Computed values

titanium disilicide (P3_212), Cd on the Ti site (Cd_Ti), 1 of 9 replaced by r2SCAN+SOC => N(E) within ~0.4 eV of E_F 0.351 states/eV per atom
Li2SiTeSe2 (Cmc2_1) by r2SCAN => electron effective mass 0.58 m_e
B-tantalum(V) oxide, Se on the Ta site (Se_Ta), 1 of 12 replaced by PBE0 => calculated max. energy gap near E_F 2.535 eV, calculated energy separation between the highest filled and lowest empty states 1.975 eV, total magnetization of the cell 1 μ_B, largest atomic spin magnetic moment 0.199 μ_B [lab value: undoped Ta2O5 (phase not stated): band gap = 4.2 eV (300 K)]
(110)-oriented Ru2CoCuAl4 surface (P4mm), slab thickness = 6.3 Å by HISS => calculated VBM–CBM gap 0.00 eV
HgZn5Se3Te3 (Cm), I on the Te site (I_Te) (site 2 of 3), 1 of 9 replaced by r2SCAN+D3(BJ)-ATM (remark: doubtful) => energy of substitution 0.82 eV
NaBiHf2O6 (R3), neutral Na-on-Hf antisite (Na_Hf) (site 2 of 2), 40-atom supercell, referenced to the pure elements by r2SCAN (remark: doubtful: two programs disagree under PBEsol) => ΔE_f 10.63 eV
Rb2Ba3Cu2Sb2S10 (P-1), As on the S site (As_S) (next to 1 Sb), 1 of 20 replaced by r2SCAN+D4 => total magnetization of the cell 1 μ_B, largest atomic spin magnetic moment 0.413 μ_B
AgCuAl3 (P-3m1) by SevenNet-l3i5 (machine-learned potential) => formation energy -0.07 eV per atom
Sc3As2Te (P63/mmc), Se substituting for Te, 1 in 8 by LDA (remark: doubtful: it includes the strain energy of another functional's geometry) => energy of substitution -0.70 eV
Hf2ZrTiO8 (P-42m) by r2SCAN => unit cell dimension a 5.055 Å, c 5.064 Å
CoPt2Al4 (R-3m), (10-11) surface, 10.7 Å film by HSE06 => calculated VBM–CBM gap 0.00 eV
Sc3PtGa5 (P-62m), neutral Ga-on-Sc antisite (Ga_Sc), 27-atom supercell by PBEsol => N(E) within ~0.4 eV of E_F 0.297 states/eV per atom
TiS3 (P21/m), Pb substituting for S (site 3 of 3), 1 in 24 by LDA (remark: doubtful: the moment doesn't fit the electron count, so bands are partly filled on this k-mesh) => total magnetization of the cell 0.633 μ_B, largest atomic spin magnetic moment 0.091 μ_B
La2PdGe2 (C2/m), neutral H interstitial (H_i), 30-atom supercell, referenced to the pure elements by HSE06 (remark: doubtful: it includes the strain energy of another functional's geometry) => ΔE_f -0.68 eV
(100)-oriented Ni3Sn surface (I4/mmm), slab thickness = 5.6 Å by LDA => workfunction 4.80 eV
MoAl5 (R-3c), As on the Al site (As_Al) (next to 9 Al and 3 Mo), 1 of 40 replaced by HSE06 => energy of substitution 1.15 eV
TiGa2F8 (C2/m) by PBEsol => compression modulus 52 GPa
CaGa2SiN4 (I-42m) by HSE06 => unit cell dimension a 4.894 Å, c 7.809 Å, crystal density 4.681 g/cm3, average nearest-neighbor distance ⟨d_NN⟩ 1.873 Å, minimum distance between any two atoms 1.742 Å
YInSe3 (R3c), neutral Y vacancy (V_Y), 30-atom supercell, referenced to the pure elements by PBEsol => ΔE_f 6.13 eV
(010)-oriented PbSnSSe surface (P2_1/m), slab thickness = 6.3 Å by TPSS => IP 4.48 eV
(11-20)-oriented PdAuSnBi surface (P3m1), slab thickness = 8.6 Å by PBEsol => γ_surf 0.80 J/m^2
Fr2WOCl5 (I4mm), N on the O site (N_O), 1 of 4 replaced by r2SCAN => energy of substitution 2.85 eV
Cs3Cl2Br (P-3m1), (10-10) surface, 12.8 Å film by HISS => IP 6.46 eV
ZrP2O6F2 (P-3m1), 2D sheet, 3 monolayers by HSE06+D3 => cleavage energy 0.20 J/m^2